DFT results

Calculations on a bilayer of α-In2Se3 (fourfold side up) on α-In2Se3 (fourfold side down) midway between AbBcA BaCcB and AbBcA CbAaC stacking (sites labeled bottom to top, uppercase for anions, external vertical electric field D/ε0, upward taken as positive, frozen geometry) with r2SCAN+rVV10 (remark: not checked against measurements) yield an energy relative to AbBcA BaCcB stacking at -2 V/nm of 21.57 meV per unit cell, an energy relative to AbBcA BaCcB stacking at -1 V/nm of 21.76 meV per unit cell, an energy relative to AbBcA BaCcB stacking at -0.4 V/nm of 21.85 meV per unit cell, an energy relative to AbBcA BaCcB stacking at 0 V/nm of 21.91 meV per unit cell, an energy relative to AbBcA BaCcB stacking at 0.4 V/nm of 21.96 meV per unit cell and an energy relative to AbBcA BaCcB stacking at 1 V/nm of 22.03 meV per unit cell.
Calculations on rutile TiO2 with 2 In for Ti and 1 O vacancy in 12 formula units (lowest arrangement found, stress-free, space group Pm, the ideal rutile cell's axes a ≤ b) with DFT (LDA) (remark: not checked against measurements; the rutile cell can't hold a distortion that may lower it; the cell is polar, so this may be a frozen ferroelectric's response; undoped rutile TiO2 comes out much too soft; includes local shifts around the defects) yield an ionic polarization P$_{ion}$ (nominal charges) of 7.8 μC/cm2.
With rev-vdW-DF2//r2SCAN+rVV10, we obtain for the reaction Hf(OCH3)2* + F* + Si(CH3)3(OCH3)(g) → Hf(OCH3)3* + SiF(CH3)3(g) at a top Hf atom (originally bonded to already come out onto the surface, 6.3 Å from its site, and has 6 F) on fluorinated m-HfO$_2$($\bar{1}$11), F areal density 18.3 × 10¹⁴ cm⁻² (on a reconstructed surface, cell area 1.31 nm²) (remark: not checked against measurements; includes a rearrangement of the surface; the surface has many rebuilt forms, and lower ones may exist; the surface is metastable, as it has a lower form) a ΔE$_{rxn}$ for the ligand-uptake step of -0.32 eV.
Calculations on HCHO on the Si-terminated (110) surface of Mo$_3$Si with detailed balance with unit sticking on optB88-vdW//rev-vdW-DF2 (remark: the same calculation in rev-vdW-DF2 missed its lab check on binding energies) yield a log10(k$_{des}$/s⁻¹) at 200 °C of 4.0, a log10(k$_{des}$/s⁻¹) at 300 °C of 6.3 and a log10(k$_{des}$/s⁻¹) at 400 °C of 7.8.
With scalar-relativistic CCSD(T), we obtain for an isolated pair of neutral Pd and Xe atoms (lowest electronic state found, classical scattering by the repulsive part of the potential, by centre-of-mass energy) (remark: not checked against measurements; less sure, as one determinant describes the pair poorly) a diffusion cross-section Q⁽¹⁾ at E = 300 eV of 3.56 Å², a diffusion cross-section Q⁽¹⁾ at E = 1000 eV of 2.03 Å² and a diffusion cross-section Q⁽¹⁾ at E = 3000 eV of 1.10 Å².
With DFT (r2SCAN), we obtain for a H$_\text{i}$ center in α-alumina (charge state -1) a d(H–Al) for the 2 closest Al atoms of 1.65 angstrom, a k$_{stretch}$(H–Al) for the 2 nearest Al atoms of 4.9 eV/Å², a d(H–O) for the 6 closest O atoms of 2.13 angstrom and a k$_{stretch}$(H–O) for the 6 nearest O atoms of 4.5 eV/Å².
With DFT (r2SCAN), we obtain for InP (F-43m) with 6.25% of the P atoms replaced by Se (1.2×10²¹ cm⁻³) (periodically repeated neutral impurities, r2SCAN+rVV10 lattice of the pure host) (remark: not checked against measurements; rough, as the carriers share unlike valleys) a mean Δa/a$_0$ (free cell) of 0.587 %, a relative change in lattice parameter per unit dopant concentration of 4.79 Å³ and a computed E$_g$(strained) − E$_g$(unstrained) for the dopant-induced lattice strain alone of -0.103 eV.
With ωB97M-V without VV10//ωB97X-D3(BJ), we obtain for gaseous RuI (name: ruthenium monoiodide) (remark: not checked against measurements) an electronic contribution to the mean static polarizability of 15.7 Å³.
Calculations on an N atom (bonded to 2 C and Hf; accepting an H bond from O) of intact adsorbed Hf(NMe2)4 on amorphous HfO$_2$ bearing 6.7 OH groups per square nanometer (adsorbed at an areal density of 0.84/nm²) with r2SCAN ΔSCF on r2SCAN+rVV10 geometries (remark: not checked against measurements; one small patch, and a learned potential made the glass; at best metastable, as a reacted form is lower; a bond of the surface opens) yield a N 1s XPS peak shift in binding energy, with N bonded to 2 C and one Hf in vapor-phase Hf(NMe2)4 set to zero of -0.28 eV, an initial-state (IS) shift of the N 1s core-electron binding energy from that of N attached to 2 C and Hf in gaseous Hf[N(CH₃)₂]₄ of 0.60 eV and a screening contribution ΔE$_{scr}$ to the N 1s XPS shift from N with 2 C and one Hf as nearest neighbours in Hf(NMe2)4 vapour of -0.88 eV.
Calculations on a Mn$_\text{Ga}$ center in InGaZnO$_4$ (IGZO) in P2/m (Ga and Zn ordered in rows, charge +1, spin 3/2, about Cs symmetry, nucleus: In with 6 O at 2.13 to 2.26 Å, 3.62 Å from the atom with the most spin, mean of 2 alike) with PBEsol on HSE06 geometries (remark: the sign means little, as η is near 1) yield a NQCC of ¹¹⁵In of -155 MHz.
With ωB97M-V//ωB97X-D3(BJ), we obtain for gaseous ZnBrI (name: bromoiodozinc) a Zn-centred 4s character of the orbital holding the additional electron in the structurally relaxed anion of 52 %, an I-centred 5p character of the orbital holding the additional electron in the structurally relaxed anion of 18 %, a Br-centred 4p character of the orbital holding the additional electron in the structurally relaxed anion of 13 %, a fraction of the relaxed anion's excess-electron orbital outside the occupied free-atom shells of 15 % and a root-mean-square (RMS) radius of the orbital occupied by the extra electron in the geometry-optimized anion of 2.3 angstrom.
With HSE06 (relaxed in HSE06), we obtain for two H trapped at one O vacancy in amorphous In–Ga–Zn–O with an In:Ga:Zn cation ratio of 5:1:3 (remark: a learned potential made the glass; not checked against measurements; the RPA puts such levels lower in energy) a σ[ε(+2/0)], site-to-site of 0.26 eV and a standard deviation of the (+2/0) charge transition level over sites, after any downhill hop in each charge state of 0.17 eV.
With rev-vdW-DF2, we obtain for the bond scission of adsorbed CO$_2$ that gives CO* and O* on iridium (211) (remark: not checked against measurements) a reaction energy at infinite separation of the adsorbed species of -1.27 eV.
Calculations on the reaction SiH3* → SiH2* + H* on Co/Si-terminated CoSi2(110) with optB88-vdW//rev-vdW-DF2 (remark: not checked against measurements) yield a reaction energy at infinite separation of the adsorbed species of 0.15 eV.
Calculations on polar orthorhombic (Pca21) HfO2 with Sr on 3.12% of the cation sites and compensating vacancies on 1.56% of the O sites ((001) film at -3% biaxial strain, one quasi-random Hf31SrO63 cell, uniform polarization reversal with oxygen crossing the cation planes, through Pbcm) with DFT (LDA) (remark: the same calculation in r2SCAN+rVV10 missed its lab check; real films switch at far lower fields) yield an intrinsic coercive field from max. dE/dP along the path, forward switching of 23.9 MV/cm and a theoretical intrinsic coercivity from the steepest slope of the polarization-reversal path, backward of 20.5 MV/cm.
Calculations on the reaction HBr(g) → Br(surface) + 1/2 H2(g) on Ge(100)-p(2×2) + 1.6 Br/nm², adsorbed on the bare buckled-dimer surface (1.28 nm² surface cell) with rev-vdW-DF2//r2SCAN+rVV10 (remark: r2SCAN+rVV10 missed its lab check on metals) yield an integral reaction energy at this coverage, averaged from zero coverage of -1.34 eV.
With rev-vdW-DF2, we obtain for an ordered monolayer of the thiol C6H6S (R-SH → RS* + H*, R = phenyl, H* on a surface anion) on pristine anatase TiO$_2$(101) (2.58 molecules/nm², 1 per cell) (remark: this kind of calculation missed its lab check; such changes were mostly too negative; protons moved, so the layer isn't quite the equation's product) a work function change upon coating (vacuum level shift, no band bending) of -1.09 eV.
With ωB97M-V/SMD//B3LYP-D4, we obtain for the second transition structure along the aqueous reaction pathway for water-induced B–N scission in SiBN modeled as a B(OH)$_2$-NHSiH$_3$ cluster (3 further explicit waters, in pure water, associative path; at this point: 3 H transfers) a Wiberg index of the scissile B–N bond to the leaving group of 0.74, a partial charge on the central B from IAO population analysis of 0.84 e and a charge of the departing N atom in the intrinsic atomic orbital basis of -1.00 e.
Calculations on an O atom (bonded to 2 Ga and 1 Zn; 3.49 Å from the defect) at interstitial H (charge +1; as a hydroxyl; nearest metals Zn at 2.3 Å, Zn at 2.4 Å, Ga at 2.5 Å, In at 2.9 Å and In at 2.9 Å) in amorphous 2:1:3 indium-gallium-zinc oxide with DFT (r2SCAN) (remark: not checked against measurements; a learned potential made the glass; without the cell's charged background, about 0.2 eV higher per unit of positive charge; with the core hole its sign may differ) yield an O 1s binding energy shift without final-state effects, relative to the O average in the defect-free film of 0.15 eV and an initial-state O 1s core-level shift (CLS) from the same atom's binding energy in the pristine structure of 0.09 eV.
With DD-r2SCAN, we obtain for a V$_\text{La}$ center in hexagonal lanthanum oxide in P$\bar{3}$m1 (total magnetic moment 1 μB for q = 0 and 0 μB for q = -1, metastable configuration at q = -1) (remark: the same atoms are lower as another defect; such barriers missed their lab check, and real ones can be far lower) a classical electron capture barrier at charge 0 from the configuration coordinate diagram of 1.47 eV.
With PBEsol (partly with r2SCAN force constants) + T-matrix and Boltzmann transport, we obtain for an As$_\text{Si}$ center in Si (silicon) (charge state +1, free-carrier scattering neglected, defect concentration 1 × 10²⁰ cm⁻³) (remark: the same calculation in r2SCAN missed its lab check on dopants that give free carriers) a relative decrease in lattice thermal conductivity κ$_L$ at 300 K of 35 % and a defect-induced thermal resistivity at 300 K of 4.1 m K/kW.
With ωB97X-D3(BJ), we obtain for gaseous HNO3⁺ (doublet, in loosely held pieces, cation of: nitric acid) an energy of zero-point vibrations of 0.615 eV, a lowest harmonic frequency of 131 cm-1 and a maximum harmonic vibrational wavenumber of 3739 cm-1.
With LAK on r2SCAN geometries, we obtain for a Zn atom (bonded to 4 O at 1.94 to 2.09 Å) in amorphous 1:3:6 indium-gallium-zinc oxide (pristine, quenched model 4) (remark: such values missed their lab check; a learned potential made the glass) a ⁶⁷Zn NMR quadrupolar coupling parameter C_Q of 16.8 MHz.
With ωB97M-V//r2SCAN+rVV10, we obtain for the reaction O-H* + MoO2Br2 → O-MoO2Br* + HBr at a full inhibitor layer of (dimethylamino)trimethylsilane (bound by SiMe3(NMe2) + H* → SiC3H9* + C2H7N; 2.8 per nm²) on amorphous SiO$_2$ surface bearing 4.1 OH groups per nm² (1.45 nm² supercell) (remark: not checked against measurements; one patch of a glass that a learned potential made; the slab has a lower form) an E$_{TS}$ − E(separated reactants) of 0.79 eV, an activation barrier from the adsorbed state of 1.30 eV, an E$_{TS}$(inhibited) − E$_{TS}$(uninhibited), each at its best site of 0.77 eV, a reaction energy from the separated reactants to the adsorbed products of -0.04 eV and a reaction energy from the separated reactants to the separated products of 0.22 eV.
Calculations on the Ru_Al + H_i defect complex in Al (aluminum) in Fm$\bar{3}$m (4.41 Å pair in a 108-site cell, 1 host atom common to both first shells, H–Al coordination number 4) with DFT (r2SCAN) yield a closest H-Al contact of 1.83 angstrom.
Calculations on the gas-phase dissociative ionization e⁻ + GaMe2(NCO) → GaMe2 + NCO⁺ + 2 e⁻ with r2SCAN-D4//ωB97X-D3(BJ) (remark: not checked against measurements) yield a thermochemical threshold E$_{th}$(0 K) of 16.28 eV.
Calculations on a vacancy on Sn's site in rutile SnO2 in P42/mnm (charge -4, no free-carrier scattering, 1e20 defects/cm³) with HSE06 (partly with r2SCAN force constants) + T-matrix and Boltzmann transport (remark: the same calculation in r2SCAN missed its lab check on dopants that give free carriers; the defect's scattering is probably a little low; the change in the bonds probably reaches beyond the atoms calculated; a lower structure may have been missed; this charge state may not be the stable one) yield a lattice thermal conductivity perpendicular to the c axis at 300 K of 22.0 W/m·K and a lattice thermal conductivity along the c axis at 300 K of 30.5 W/m·K.
With r2SCAN on r2SCAN+rVV10 geometries, we obtain for the reaction Si-N + H2 → Si-H + H-N of one molecule with one Si-N bond in hydrogenated amorphous silicon nitride (SiN:H) with 20% H (modelled as Si44N62H26) (at one 1.8 Å bond picked as typical, with the attacked Si bonded to 4 N, and the leaving N to 3 Si at angles of 113° and 140° to the bond) (remark: not checked against measurements; the glass is a bond-switching model) an insertion energy of the intact molecule from the gas phase to a site beside the bond in the empty glass of 0.18 eV.
Calculations on atomic N adsorbed on Si0.5Ge0.5(100)-(2×1), with one H on each dimer atom (coverage 0.82 per nm²) with r2SCAN+rVV10 (remark: one random arrangement of the alloy; at best metastable, as a reacted form is lower in r2SCAN+rVV10; a bond of the surface opens) yield a surface preparation energy (distortion to the adsorption geometry) of 1.29 eV, an interaction energy of the strained adsorbate and surface in the distortion/interaction analysis of -5.53 eV, an E$_{ads}$,nl (nonlocal dispersion part of the adsorption energy) of -0.07 eV, a change in vibrational zero-point energy (ZPE) due to adsorption of 0.10 eV and an ω$_{max}$ of the adsorbate (harmonic) of 1059 cm-1.
Calculations on Ti-substituted ZrO$_2$ with the tetragonal P42/nmc structure and an Ti cation fraction of 6.25% (0 GPa, Zr$_{30}$Ti$_2$O$_{64}$ quasirandom supercell, single configuration) with r2SCAN+rVV10 (remark: this method missed its lab check; the cell is held, and may deform if free) yield a direction-averaged clamped-strain static permittivity of 50.9, a smallest eigenvalue of the static ε$_r$ tensor at zero strain change of 19.0, an intermediate principal static dielectric constant at constant strain of 63.1 and a highest principal static k value at fixed strain of 70.5.
Calculations on a freestanding (111)-oriented monoclinic ZrO$_2$ (P21/c) thin film with a thickness of 5 cation layers (after replacement of 2 O with 2 NH per 49 Å² on each of the two surfaces) with one-shot HSE06 on r2SCAN+rVV10 orbitals and geometries (remark: this method missed its lab check; sensitive to the arrangement of H; the k-mesh can miss a band edge) yield an IP (bulk VBM, average of both sides) of 7.02 eV.
Calculations on the reaction RhF6* + Zn* → RhF5* + ZnF* on Rh(111) with rev-vdW-DF2 (remark: this method missed its lab check; the path may rise further; a lower minimum lies just before the saddle; only an estimate, as no saddle converged; the top lies below the separated reactants or products) yield an E$_{act}$ vs. separately adsorbed reactants of -0.13 eV.